Computed values

[r²SCAN+rVV10] Hf5MoFe4 (space group P4/mmm), (110) surface, 8.8 Å film: net magnetic moment μ = 0.5 μB/atom
[r2SCAN meta-GGA] TaV2N (space group C2/m, #12), (001) surface plane, 11.3 Å film (remark: doubtful): net magnetic moment μ = 0.3 μB/atom
[OFR2] CoNi (space group P-6m2, #187): net magnetic moment μ = 1.2 μB/atom [observed: Co0.5Ni0.5 (alloy, Fm-3m): saturation moment per atom 1.14 μB]
[DFT (PBEsol)] K2VBr6 (space group Fm-3m, #225), (111) surface plane, 11.7 Å film: net magnetic moment μ = 0.1 μB/atom
[DFT (PBEsol)] Rh2O3(II)-type Fe2O3 (space group Pbcn), (100) surface, 13.8 Å film: net magnetic moment μ = 0.6 μB/atom
[HISS] WNi2 (space group P6/mmm, #191), (10-10) surface plane, 3.5 Å film: net magnetic moment μ = 0.7 μB/atom
[r2SCAN meta-GGA] TaCo4Al3 (space group I4/mmm, #139), (100) surface plane, 10.2 Å film: net magnetic moment μ = 0.3 μB/atom
[HSE06 hybrid DFT] Ca2CuFeO3S (space group P4/nmm, #129), (100) surface plane, 5.6 Å film: net magnetic moment μ = 0.6 μB/atom
[r2SCAN meta-GGA] Mn2Au3Al (space group P4mm), (110) surface, 4.8 Å film: net magnetic moment μ = 1.5 μB/atom
[HSE06 hybrid DFT] GdLa2O3, (10-10)-oriented slab, about 9 Å thick (on the ordered crystal's own axes): net magnetic moment μ = 1.2 μB/atom
[r²SCAN+rVV10] Pt5Ni4 (space group C2/m, #12): net magnetic moment μ = 0.6 μB/atom
[HSE06 hybrid DFT] Ag2FeSnSe4 (space group Pmn21, #31) (remark: not the ground state): net magnetic moment μ = 0.5 μB/atom
[HSE06 hybrid DFT] MnFeGe (space group Pmmn, #59), (010) surface plane, 7.5 Å film: net magnetic moment μ = 2.3 μB/atom
[DFT (PBEsol)] WRh2Co (space group Ama2, #40): net magnetic moment μ = 0.2 μB/atom
[r2SCAN meta-GGA] Sc2TiZn6 (space group P6/mmm, #191), (10-10) surface plane, 6.4 Å film: net magnetic moment μ = 0.4 μB/atom
[HSE06 hybrid DFT] LuFe2Si2 (space group I4/mmm), (100) surface, 7.7 Å film: net magnetic moment μ = 1.0 μB/atom